Computed values

r2SCAN+rVV10 run on TcCl4 in Cmce, no. 64 finished: magnetic moment = 0.00 μ_B/atom
r²SCAN run on CaPt5Sb in R-3m, no. 166 (remark: the magnetic order is undecided) finished: magnetic moment = 0.04 μ_B/atom
r2SCAN+rVV10 run on ordered TlBr0.5Cl0.5 in Amm2, no. 38 finished: magnetic moment = 0.00 μ_B/atom
r2SCAN+rVV10 run on Ca3LuSb3 in R3c, no. 161 finished: magnetic moment = 0.00 μ_B/atom
r²SCAN run on SrCo3Ga2 in P6/mmm finished: magnetic moment = 0.58 μ_B/atom
PBE run on RbCuHfSe3 in Cmcm, no. 63 finished: magnetic moment = 0.00 μ_B/atom
HSE06 run on ordered AlAs0.5P0.5 in I-42d, no. 122 finished: magnetic moment = 0.00 μ_B/atom
r²SCAN run on HfCuGe in Pnma finished: magnetic moment = 0.00 μ_B/atom
r2SCAN+rVV10 run on NaIn(TeO3)2 in Pbca, no. 61 finished: magnetic moment = 0.00 μ_B/atom
r²SCAN run on PbSn2O5 in C2/m, no. 12 finished: magnetic moment = 0.00 μ_B/atom
r2SCAN+D4 run on Bi2Se3 in C2/m, no. 12 finished: magnetic moment = 0.00 μ_B/atom
r2SCAN+rVV10 run on ordered TlI0.25Cl0.75 in Pm, no. 6 finished: magnetic moment = 0.00 μ_B/atom
PBE run on ZrCo2B in R-3m, no. 166 finished: magnetic moment = 0.00 μ_B/atom
r²SCAN run on Ra2SrUO6 in R-3, no. 148 finished: magnetic moment = 0.00 μ_B/atom
r2SCAN+rVV10 run on CsAu4Sb2 in R-3m, no. 166 finished: magnetic moment = 0.00 μ_B/atom
r2SCAN+rVV10 run on KOsWO6 in Imma, no. 74 finished: magnetic moment = 0.00 μ_B/atom
PBE run on Rb2AuTaSe4 in Fddd finished: magnetic moment = 0.00 μ_B/atom
HSEsol run on Rb2CuAuBr6 in I4/mmm, no. 139 finished: magnetic moment = 0.00 μ_B/atom
r2SCAN+rVV10 run on Tl3SrBr5 in P4_1, no. 76 finished: magnetic moment = 0.00 μ_B/atom
r²SCAN run on LiAlS2 in Pmc21 finished: magnetic moment = 0.00 μ_B/atom
r²SCAN run on Ti2NiSb6 in I4/m finished: magnetic moment = 0.07 μ_B/atom
r2SCAN+rVV10 run on LaI2 in I4/mmm finished: magnetic moment = 0.00 μ_B/atom
r2SCAN+U run on BaLa2Cr2TiO9 in Cmmm, no. 65 finished: magnetic moment = 0.00 μ_B/atom
PBE run on LuBr3 in R-3, no. 148 finished: magnetic moment = 0.00 μ_B/atom
r2SCANh run on CaY2S4 in Pnma finished: magnetic moment = 0.00 μ_B/atom
r²SCAN run on Ca3Cu4Si in Cmcm, no. 63 finished: magnetic moment = 0.00 μ_B/atom
r²SCAN run on W4MoGaB2 in I4/mcm, no. 140 finished: magnetic moment = 0.00 μ_B/atom
r²SCAN run on LiThON in P3m1, no. 156 finished: magnetic moment = 0.00 μ_B/atom
r2SCAN+U+rVV10 run on Rb2CrCl4 in P2_1/c, no. 14 finished: magnetic moment = 0.00 μ_B/atom
r2SCAN+U run on MgMn2O4 in I41/a finished: magnetic moment = 0.00 μ_B/atom; vs expt.: MgMn2O4 (phase not stated): saturation moment per atom 0.029 μB (4.2 K, approximate)
r2SCAN+D4 run on BiOF in Pnma, no. 62 finished: magnetic moment = 0.00 μ_B/atom
r²SCAN run on AgPbF6 in P-1, no. 2 finished: magnetic moment = 0.00 μ_B/atom